gaseous ScCl(NiPr2), name: chloro(diisopropylamido)scandium
functional: ωB97M-V//ωB97X-D3(BJ)
remark: not checked against measurements
adiabatic ionization potential with rearrangement of the cation: 5.62 eV

gaseous Mn(CO)(N2), name: carbonyl(dinitrogen)manganese
functional: ωB97M-V//ωB97X-D3(BJ)
remark: not checked against measurements
adiabatic IE: 5.88 eV

gaseous TeCl(NMe2), name: chloro(dimethylamido)tellurium
functional: PBE0-D3(BJ)//ωB97X-D3(BJ)
remark: not checked against measurements; the ion is at best metastable
adiabatic IE: 7.72 eV

gaseous Mn2(CO)10, name: dimanganese decacarbonyl
functional: r2SCAN-D4//ωB97X-D3(BJ)
remark: the double hybrid and the other functionals disagree
adiabatic IE: 8.16 eV

gaseous Nb(tBu)F4, name: (tert-butyl)tetrafluoroniobium
functional: ωB97M-V//ωB97X-D3(BJ)
remark: not checked against measurements; the ion is at best metastable
adiabatic IE: 8.70 eV

gaseous CrO2H(OiPr), name: hydrido(isopropoxo)dioxochromium
functional: ωB97M-V//ωB97X-D3(BJ)
remark: not checked against measurements; unsure, as CCSD(T) disagrees; the double hybrid and the other functionals disagree
adiabatic ionization potential with rearrangement of the cation: 7.28 eV
VEA: 2.16 eV
electron affinity (adiabatic): 2.80 eV
vertical detachment energy of the anion: 3.41 eV

gaseous NbF4(py), name: tetrafluoro(pyridine)niobium
functional: ωB97M-V//ωB97X-D3(BJ)
remark: not checked against measurements
adiabatic IE: 6.83 eV

gaseous CoH(iPr-amd), name: (N,N'-diisopropylacetamidinato)hydridocobalt
functional: r2SCAN-D4//ωB97X-D3(BJ)
remark: not checked against measurements; a ground state's spin is unsure
adiabatic IE: 6.95 eV

gaseous SbMe(OSiMe3), name: methyl(trimethylsiloxo)antimony
functional: ωB97M-V//ωB97X-D3(BJ)
remark: not checked against measurements
adiabatic IE: 7.06 eV

gaseous PtHMe, name: hydrido(methyl)platinum
functional: ωB97M-V//ωB97X-D3(BJ)
remark: not checked against measurements
adiabatic IE: 8.63 eV